Simulation summary

At the r²SCAN with HSE06 band edges level, a Ge vacancy (V_Ge) in orthorhombic CaGeO3 perovskite (under the most favorable growth conditions for the defect) shows a formation energy at the VBM for charge state +3 of 2.97 eV, a formation energy at the VBM for charge state +2 of 4.08 eV, a formation energy at the VBM for charge state 0 of 6.48 eV, a formation energy at the VBM for charge state -3 of 11.51 eV and a formation energy at the VBM for charge state -4 of 13.56 eV.
At the r2SCAN level, weberite-type Gd3NbO7 (011) in Cmcm (O-terminated, with 2 O beneath) shows a Δz of surface O (positive away from the slab center) of 0.01 Å.
According to HSE06, ordered Ga0.75Al0.25N (001) in Pm (GaN-terminated, with GaN and AlN beneath, from the bulk band edges) has an electron affinity (EA) of 2.88 eV.
According to r2SCAN, hexagonal PuH3 (10-10) in P6_3/mmc (terminated by a half layer of H, with PuH2 beneath, from the bulk band edges) has an electron affinity (EA) of 3.80 eV.
At the r²SCAN with HSE06 band edges level, an Al atom occupying a Sn lattice site (Al_Sn) in SrSnSi3O9 in P-6c2 (remark: further charges may be stable) shows a ZPL of the conduction-band-to-defect transition (initial charge state 0) of 3.84 eV, a Franck–Condon shift for electron capture at charge 0 of 1.43 eV, a ⟨ħω⟩ (e⁻ capture, initial q = 0) of 80 meV, a Huang–Rhys factor (lower bound) for electron capture in the 0 charge state of 17.8, a classical activation energy for non-radiative electron capture by a centre of charge 0 of 1.01 eV and a peak photon energy emitted if electron capture by the 0 charge state is radiative of 2.40 eV.
According to r2SCAN, Th2Pd2In (100) in P4/mbm (terminated by a half layer of In, with Pd beneath) has a surface energy γ of 1.36 J/m².
According to r2SCAN, a random solid solution of In0.25Y0.75TaO4 in P2/c has a cell volume per atom of 12.4 Å³ per atom.
According to DD-RSH-CAM, a N vacancy (V_N) in Y2(CN2)3 in R-3c has a (0/+1) thermodynamic transition level above the valence band edge of 5.00 eV, a donor ionization energy (0/+1) of 1.74 eV, an acceptor ionization energy (-1/0) of 5.56 eV, a (-1/0) thermodynamic transition level below the conduction band edge of 1.18 eV, a (-2/-1) thermodynamic transition level above the valence band edge of 6.14 eV and a (-2/-1) thermodynamic transition level below the conduction band edge of 0.61 eV.